Simulation summary

PtVSe₂Te₂ [No. 10] by PBE+D3(BJ) -> volume 22.4 Å³ per atom
CuZnRb₂Cl₆ [No. 164] by DFT-r2SCAN -> volume 25.2 Å³ per atom
CrMoC₂ [No. 194], biaxial ε∥ = -3%, (0001) plane by PET-OMat-S (machine-learned potential) -> volume 9.0 Å³ per atom
Hg2PbSe2Te [Immm] by PET-MAD-S 1.6 (machine-learned potential) -> volume 27.7 Å³ per atom